DFT results

| compound | symmetry | system | theory | remark | ΔEf [eV per atom] |
|---|---|---|---|---|---|
| WMn₂Zn | P4/mmm, tetragonal | - | HSE06 hybrid DFT | doubtful | 0.2 |
| Pb₂HgSn₃S₆ | C2/m, monoclinic | - | WC | - | -0.5 |
| CrPt₄CoP | P4/mmm, tetragonal | - | DFT (PBEsol) | doubtful | -0.2 |
| Mn₅Fe | Amm2, orthorhombic | - | RPA@r2SCAN | - | 0.0 |
| Pt₅Zn | P4/mmm, tetragonal | - | PET-OMAD-S (machine-learned potential) | - | -0.2 |
| Ti₈Cr | I4/mmm, tetragonal | - | HSE06 hybrid DFT | doubtful: it includes the strain energy of another functional's geometry | 0.3 |
| LaRu₃B₂ | P6/mmm, hexagonal | - | DFT-LDA | doubtful: it includes the strain energy of another functional's geometry | -0.4 |
| LaY₂ScP₄ | Imma, orthorhombic | Imma order with 46% unlike pairs | PET-OMat-S (machine-learned potential) | - | -1.5 |
| CsNa₂SbSe₄ | I4̄2m, tetragonal | - | PBEsol+D3(BJ) | doubtful: it includes the strain energy of another functional's geometry | -0.7 |
| Lu2CN2O2 | P63/mmc | - | SCAN | - | -2.4 |
| CsTaH₆ | R3̄, rhombohedral | - | PET-MAD-S 1.6 (machine-learned potential) | doubtful | 0.4 |
| PdNiSn | P4/nmm, tetragonal | - | r2SCAN meta-GGA | - | -0.3 |
| Hf3Pt | Pm-3n | - | r2SCAN meta-GGA | - | -0.6 |
| Sc₄FeZn₃ | P4/mmm, tetragonal | - | DFT-LDA | doubtful: it includes the strain energy of another functional's geometry | -0.4 |
| OsGe | P2₁3, cubic | - | r2SCAN meta-GGA | - | 0.1 |
| PbBeZn₂Te₄ | P3m1, trigonal | - | PET-MAD-S 1.6 (machine-learned potential) | - | -0.4 |
| LuCu2O4 | I41/a | - | r2SCAN meta-GGA | - | -1.9 |
| MgCdPt4Ga2 | Cmmm | - | HSE06 hybrid DFT | doubtful: it includes the strain energy of another functional's geometry | -0.7 |
| CrAl₂ | Pnma, orthorhombic | spins ferromagnetic | SOGGA | - | -0.1 |
| Y₂Ru₃Au | R3̄m, rhombohedral | - | PET-OMat-S (machine-learned potential) | - | -0.4 |
| LaY₄LuO₉ | Cm, monoclinic | - | r2SCAN meta-GGA | - | -3.8 |
| Hf₂ZnO | Cmcm, orthorhombic | - | N12 | doubtful: it includes the strain energy of another functional's geometry | -1.2 |
| Li5PO | P4/mmm | - | DFT (PBEsol) | - | -1.1 |
| NbPt₂Co | P4/mmm, tetragonal | - | DFT (PBEsol) | - | -0.5 |